Simulation summary

aminated (001) surface of monoclinic HfO2 with 3.8 bridging NH2 and 3.8 bridging OH groups per nm², surface Hf atom (bonded to 5 O, and to O of the adsorbate; 1.2 Å below the adsorbate-free surface's top heavy atom) beside reacted O3 (split into HO2 (with H from the slab, on Hf) and H2NO (with NH2 from the slab, with no bond to the surface)), at a coverage of 0.95/nm²; HSE06 ΔSCF on r2SCAN+rVV10 geometries (remark: its lab check passed, but had no case like this; the surface is metastable, as it has a lower form; other products may be lower; less sure for a transition metal in a compound); XPS chemical shift of Hf 4f7/2 from the substrate component: -0.12 eV